We ran DFT (r2SCAN) on Sr<sub>2</sub>Pt<sub>7</sub>ZnP<sub>3</sub> (I-4m2, #119) and found that its theoretical density is 12.52 g/cm^3, its ΔE vs. competing phases is 8 meV per atom, its cohesion energy is 5.11 eV atom⁻¹ and its Fermi-level density of states is 0.41 per eV per atom.
We ran r²SCAN+U on Ca<sub>2</sub>Ni<sub>3</sub>O<sub>8</sub> (C2/m, #12) (face: (1 0 0)) and found that its area fraction of {100} facets in the Wulff shape is 14 %.
We ran hybrid DFT (HSE06) on Ge2TeSe (R3m) and found that its calculated VBM–CBM gap is 0.8 eV.
When the PbMgO<sub>3</sub>(11-20) surface (R3c, #161) is calculated with DFT (r2SCAN), the surface energy σ is 1.3 J/m2.
We ran DFT (r2SCAN) on Ba<sub>4</sub>Y<sub>2</sub>O<sub>7</sub> (P2<sub>1</sub>/c, #14) and found that its bulk elastic modulus is 69 GPa.
When Cu2SnSeS2 (Cmc21) is calculated with HSE06+D3, the calculated VBM–CBM gap is 0.9 eV.
When ruarsite (RuAsS) (P21/c) is calculated with r²SCAN+rVV10, the bulk elastic modulus is 171 GPa.
When FeNi<sub>5</sub>Al<sub>2</sub> (P4/mmm, #123) is calculated with DFT (r2SCAN), the shear elastic modulus is 89 GPa and the Young's modulus is 231 GPa.